Computed values

* FeCoMnNi (P2/m, No. 10): r²SCAN (remark: not the ground state; doubtful: it includes the strain energy of another functional's geometry) E_form 0.1 eV atom⁻¹
* In3Ga5Se5S3 (P3m1, No. 156): DFT-LDA (remark: doubtful: it includes the strain energy of another functional's geometry) E_form -0.6 eV atom⁻¹
* In3Ga4P3As4 (R3m, No. 160): PET-OMat-S (machine-learned potential) E_form -0.3 eV atom⁻¹
* CdSiP2 (I-42d, No. 122): HSE (remark: doubtful: it includes the strain energy of another functional's geometry) E_form -0.3 eV atom⁻¹ [experiment: formation enthalpy -108.8 kJ/mol]
* TiAgCo2 (P4/mmm, No. 123): HSE (remark: doubtful: it includes the strain energy of another functional's geometry) E_form 0.0 eV atom⁻¹
* Au2MgSiS3Se (Cm, No. 8): PET-OMat-S (machine-learned potential) E_form -0.5 eV atom⁻¹
* CsKHgPb (Ama2, No. 40): PET-OMat-S (machine-learned potential) E_form -0.2 eV atom⁻¹
* Cd2HgZnSeTe3 (Pmm2, No. 25): PET-OMat-S (machine-learned potential) E_form -0.4 eV atom⁻¹